First-principles data

r2SCAN meta-GGA run on Pd4MnH (C222), (010) face finished: work function = 4.9 eV
r2SCAN meta-GGA run on Mn4Ge (I4/m), (310) face finished: work function = 4.1 eV